Tl5AsBr8 (F-43m, no. 216) by r²SCAN+rVV10 → E_form -0.69 eV per atom
HoMg2Cu9 (P63/mmc, no. 194) by r²SCAN → E_form -0.18 eV per atom
Cu2Au (I4/mmm, no. 139) by r²SCAN → E_form -0.02 eV per atom
LuCd2SbO6 (R3, no. 146) by r²SCAN → E_form -2.08 eV per atom
RbPb2Nb3O10 (P4/mmm) by r²SCAN → E_form -2.48 eV per atom
YRh4P2 (P42/mnm, no. 136) by r²SCAN → E_form -0.99 eV per atom
Y6PtS5 (C2/m, no. 12) by r²SCAN → E_form -2.12 eV per atom
K2Ni3S4 (Fmmm, no. 69) by r²SCAN → E_form -0.87 eV per atom
Y4CoTe (Pnma) by r²SCAN → E_form -0.54 eV per atom
Sc3BS6 (Cmc21) by r²SCAN → E_form -1.68 eV per atom
K4Ta2S11 (P-1, no. 2) by r²SCAN+rVV10 → E_form -1.10 eV per atom
Ni2Rh2GeSi (P4mm, no. 99) by r²SCAN → E_form -0.54 eV per atom
MoPt3 (Pmmn, no. 59) by r²SCAN → E_form -0.30 eV per atom
NaNpCl4 (Imma) by r²SCAN+rVV10 → E_form -2.28 eV per atom
Pt3Ga5Ge (C2/c, no. 15) by r²SCAN → E_form -0.58 eV per atom
W3GaAl3Ge2 (C2, no. 5) by r²SCAN → E_form -0.07 eV per atom